Computed values

We ran PET-OMat-S (machine-learned potential) on FeNi2Ag (R-3m, #166) and found that its elastic stiffness constant C44 is 44.83 GPa, its polycrystalline Poisson's ratio ν (Hill average) is 0.348, its polycrystalline longitudinal elastic wave velocity vl is 4.839 km/s, its transverse sound velocity vt of the polycrystalline aggregate is 2.338 km/s and its Debye temperature (elastic) is 333.8 K.
We ran PET-OMat-S (machine-learned potential) on Ti2FeB6 (R-3m, #166) and found that its elastic stiffness constant C44 is 167.3 GPa, its polycrystalline Poisson's ratio ν (Hill average) is 0.191, its polycrystalline longitudinal elastic wave velocity vl is 10.07 km/s, its transverse sound velocity vt of the polycrystalline aggregate is 6.224 km/s and its Debye temperature (elastic) is 1009 K.
When ScIn2AlN4 (R3m, #160) is calculated with PET-MAD-S 1.6+D3(BJ) (machine-learned potential), the elastic stiffness constant C44 is 119.1 GPa, the polycrystalline Poisson's ratio ν (Hill average) is 0.253, the polycrystalline longitudinal elastic wave velocity vl is 7.587 km/s, the transverse sound velocity vt of the polycrystalline aggregate is 4.365 km/s and the Debye temperature (elastic) is 648.1 K.
We ran PET-MAD-S 1.6 (machine-learned potential) on Ba2SrHf2O7 (I4/mmm, #139) and found that its elastic stiffness constant C44 is 59.72 GPa, its polycrystalline Poisson's ratio ν (Hill average) is 0.254, its polycrystalline longitudinal elastic wave velocity vl is 5.609 km/s, its transverse sound velocity vt of the polycrystalline aggregate is 3.221 km/s and its Debye temperature (elastic) is 427.2 K.
When Ga2SnTe (I-42d) is calculated with PET-OMat-S (machine-learned potential), the elastic stiffness constant C44 is 24.38 GPa, the polycrystalline Poisson's ratio ν (Hill average) is 0.270, the polycrystalline longitudinal elastic wave velocity vl is 3.461 km/s, the transverse sound velocity vt of the polycrystalline aggregate is 1.942 km/s and the Debye temperature (elastic) is 203.9 K.
We ran Stillinger-Weber (force field) on Cd3Hg2SeTe4 (I-4m2, #119) and found that its elastic stiffness constant C44 is 21.85 GPa, its polycrystalline Poisson's ratio ν (Hill average) is 0.317, its polycrystalline longitudinal elastic wave velocity vl is 3.191 km/s, its transverse sound velocity vt of the polycrystalline aggregate is 1.651 km/s and its Debye temperature (elastic) is 172.1 K.
We ran DFT-LDA on LiTiRhSi (F-43m) and found that its elastic stiffness constant C44 is 136.7 GPa, its polycrystalline Poisson's ratio ν (Hill average) is 0.271, its polycrystalline longitudinal elastic wave velocity vl is 7.048 km/s, its transverse sound velocity vt of the polycrystalline aggregate is 3.948 km/s and its Debye temperature (elastic) is 563.0 K.
When RhCuAs (F-43m, #216) is calculated with vdW-DF3-opt1, the elastic stiffness constant C44 is 37.03 GPa, the polycrystalline Poisson's ratio ν (Hill average) is 0.438, the polycrystalline longitudinal elastic wave velocity vl is 4.594 km/s, the transverse sound velocity vt of the polycrystalline aggregate is 1.525 km/s and the Debye temperature (elastic) is 208.1 K.